Simulation summary

Task: estimate the B3LYP-D4/C-PCM with no outer waters result for [Co(C3H4N2)(OH)(H2O)4]⁺(aq) (octahedral, quartet, ligand bound by 1 ring N, protonated at ring N; ligand, in any protonation state: pyrazole).
Answer: length of the bond between Co and the ring N of the ligand 2.116 angstrom, Co–O distance to the hydroxido ligand 1.968 angstrom, shortest Co–OH2 bond length 2.176 angstrom and maximum Co–O distance to coordinated water 2.206 angstrom